When a (01$\bar{1}$)-oriented surface of Ag4 Hg3 Se9 Sn2 (P1) is calculated with r²SCAN+rVV10, the surface energy σ is 0.4 J m⁻².